Simulation summary

At the PBE0-D3(BJ)//ωB97X-D3(BJ) level, the reaction RuH(PF3)3(g) + e⁻ → Ru(PF3)3⁻(g) + H(g) (remark: not checked against measurements) shows a 0 K thermochemical limit for the reaction of 0.22 eV.
According to r²SCAN-D4//ωB97X-D3(BJ), the pre-reaction complex of the gas-phase protolysis TiBr4 + (CH3)2NNH2 → Ti(CH3N(CH3)NH)Br3 + HBr (multiplicity = 1) (remark: not checked against measurements) has a H − H(separated reactants) at 298 K of -56.2 kJ/mol.
According to DFT (r2SCAN), an O atom (bonded to 1 In, 1 Ga and 1 Zn; 3.02 Å from the defect) at interstitial H (charge -1; as H on metal; nearest metals Zn at 1.6 Å, Zn at 2.0 Å, Zn at 2.5 Å, Zn at 2.7 Å and Zn at 3.1 Å) in amorphous In-Ga-Zn oxide (In:Ga:Zn = 1:1:4) (remark: not checked against measurements; a learned potential made the glass; usually not the lowest form at this charge; without the cell's charged background, about 0.2 eV higher per unit of positive charge; with the core hole its sign may differ) has an initial-state contribution to the O 1s binding energy shift from the average over O atoms in the defect-free film of -0.28 eV and an O 1s binding energy shift without final-state effects, relative to the same atom in the absence of the defect of 0.07 eV.
At the r²SCAN+rVV10 level, the reaction [C6H5N]H* + SiH3(NiPr2) → [C6H5N]SiH3* + HNiPr2 (SiH3(NiPr2) = (diisopropylamino)silane) at a full inhibitor layer of aniline (bound by aniline → C6H6N* + ½ H2; 2.6 per nm²) on Mo (110), bare (surface cell area 1.54 nm²) (remark: not checked against measurements; an unconfirmed saddle) shows an apparent activation energy relative to the separated reactants of 1.13 eV and a transition-state energy relative to the adsorbed state of 1.73 eV.
At the RPBE on rescaled rev-vdW-DF2 geometries level, one Ag atom filling a monovacancy 4.3 Å beneath the Rh(111) surface (remark: the same calculation in rev-vdW-DF2 missed its lab check on pure metals) shows a formation energy of substitutional Ag on the Rh site (referenced to the elemental solids) of 1.21 eV.
According to RPBE//rev-vdW-DF2, SiF3I(ads) → SiF2I(ads) + F(ads) on Si-terminated tetragonal WSi2(112) (remark: not checked against measurements) has a ΔE of reaction with adsorbates at infinite separation of -1.11 eV.
According to RPBE//rev-vdW-DF2, SiICH3(ads) → CH3(ads) + SiI(ads) on Si-terminated t-MoSi2(112) (remark: the surface itself rearranges) has an activation barrier relative to the adsorbed reactant of 1.25 eV.
According to DFT (LDA), wurtzite AlN alloyed with La at 33.3% of the cation sites ((0001) film, -2% epitaxial strain, one Al32La16N48 SQS supercell) (remark: the same calculation in r2SCAN+rVV10 missed its lab check) has a thickness-extensional coupling factor squared, k_t² of 2.2 %.
At the scalar-relativistic MP2 level, a free pair of neutral sulfur and tungsten atoms (lowest state identified, atoms colliding head-on, vs. initial relative kinetic energy) (remark: not checked against measurements; lacks spin-orbit coupling, which matters here) shows a r_min at 3 eV of 1.577 Å, a r_min at 10 eV of 1.465 Å, a r_min at 30 eV of 1.295 Å, a r_min at 100 eV of 1.043 Å and a r_min at 300 eV of 0.814 Å.
According to PW6B95-D3(BJ)//ωB97X-D3(BJ), the gas-phase reaction H2O + Si(NH2)4 → NH3 + Si(OH)(NH2)3 (second reactant: a molecular model of an amino group; surface modeled: silicon nitride) (remark: not checked against measurements) has an activation enthalpy ΔH‡ at 298 K for the singlet pathway from isolated reactants of 71.4 kJ/mol.
At the rev-vdW-DF2 level, a 3-atom W cluster on bare InP(110) (lowest form found, including any reaction with the surface) (remark: the same calculation in r2SCAN+rVV10 missed its lab check; may include a change of the surface itself; an atom lies within the surface; it reacts with the surface, and a lower structure may well be missing) shows an E_b = [n E_adatom/slab − E_cluster/slab − (n − 1) E_slab]/n of 0.73 eV, an energy per atom above the bulk-metal reference of 1.90 eV and an average binding energy per atom of the supported cluster, free-atom reference (positive = bound) of 6.83 eV.
At the r²SCAN+rVV10 level, wurtzite ZnO with Ca on 16.7% of the cation sites (stress-free, one quasi-random Zn40Ca8O48 cell, single domain) shows a clamped-ion e33 of -0.60 C/m2, an ionic contribution to the piezoelectric coefficient e33 of 2.25 C/m2 and a clamped-ion C33 of 268 GPa.